Compound  System  Method  Remark  Result
HCOOH* → COOH* + H* on Mo(110) precovered with 6.2 O/nm²  1.12 nm² cell  rev-vdW-DF2  this method missed its lab check on clean surfaces' barriers; the barrier may be too high, as the path starts above the reactants' lowest state; the layer rearranges into a higher form than its reference, and a lower one may exist; any barrier to entering the layer is left out  apparent activation energy relative to the gas-phase reactant -0.84 eV
the reaction Ru(dmbd)(CO)3* → Ru(dmbd)(CO)2* + CO* on Ru(0001) precovered with 7.5 H per nm²  1.59 nm² cell, dmbd: 2,3-dimethylbutadiene  RPBE//rev-vdW-DF2  -  apparent activation energy relative to the gas-phase reactant -0.54 eV; ΔEa,app (covered − clean), with gas-phase reference states 0.41 eV
reaction Rh(acac)(cod)* → Rh(CH3C(O)CHC(CH2)O)(cod)* + H* on Rh(111) precovered with 10.2 Si per nm²  1.57 nm² cell, acac: acetylacetonate, cod: 1,5-cyclooctadiene  RPBE//rev-vdW-DF2  the barrier may be far too high, as the path may not begin at the reactant's lowest pose; only an estimate, as no saddle converged  apparent activation energy relative to the gas-phase reactant 0.10 eV
reaction Ir(acac)3* → Ir(CH3C(O)CC(CH3)O)(acac)2* + H* on Ir(111) precovered with 1.9 acac per nm²  1.61 nm² cell, acac: acetylacetonate  RPBE//rev-vdW-DF2  the barrier may be too high, as the path starts above the reactants' lowest state; any barrier to entering the layer is left out  apparent activation energy relative to the gas-phase reactant 4.95 eV